Computed values

Ag2GeS3(100) (space group Cmc21), 11.7 Å film; LAK; IP: 5.86 eV
SnGeO4 (space group Cmmm), (100) surface, 9.7 Å film; PBE+D3(BJ); IP: 7.61 eV
InGaS2 (space group P63mc), sheet, 2 layers; DFT-LDA (remark: doubtful); IP: 6.55 eV
MgAu2SiS4 (space group Pmn21), sheet, 1 layer; PBE+D3(BJ); IP: 5.29 eV